Computed values

Task: estimate the BLYP result for cubic intermetallic TaHg3 (space group Pm-3m, #221).
Answer: average DOS within approximately ±0.4 eV of the Fermi level 0.448 states/eV per atom

Q: What does r²SCAN give for Cr replacing Mo (next to 4 Mo and 4 Nb) in rhombohedral intermetallic Nb2WMo4 (space group R3m, #160) (1-in-16 replacement)?
A: The average DOS within approximately ±0.4 eV of the Fermi level is 0.493 states/eV per atom.

Q: What does LDA (VWN) give for hexagonal ZrWMo2S8 (zirconium tungsten molybdenum sulfide) (space group P-6m2, #187) (remark: doubtful: the cell's symmetry or starting geometry may have kept it from a lower structure)?
A: The average DOS within approximately ±0.4 eV of the Fermi level is 0.137 states/eV per atom.

Q: What does HSE give for a neutral Ag-on-Au antisite in trigonal intermetallic Mg3AuAg2 (space group P-3m1, #164) (36-atom simulation cell) (remark: doubtful)?
A: The average DOS within approximately ±0.4 eV of the Fermi level is 0.233 states/eV per atom.

Task: estimate the HSE result for Ge replacing Al in tetragonal intermetallic NiCu2Al (space group P4/mmm, #123) (1-in-8 replacement).
Answer: average DOS within approximately ±0.4 eV of the Fermi level 0.333 states/eV per atom

Q: What does GGA-PBEsol give for layered perovskite Sr2VO4?
A: The average DOS within approximately ±0.4 eV of the Fermi level is 0.299 states/eV per atom, the spin polarization near the Fermi level is 68.34 % and the highest spin magnetic moment among all atomic sites is 0.713 Bohr magnetons.

Task: estimate the LDA result for Pt2Ni12Ge7 (space group P-6).
Answer: average DOS within approximately ±0.4 eV of the Fermi level 0.474 states/eV per atom

Q: What does LDA give for orthorhombic Ba2CuGe3 (barium copper germanide) (space group Fmmm, #69)?
A: The average DOS within approximately ±0.4 eV of the Fermi level is 0.389 states/eV per atom.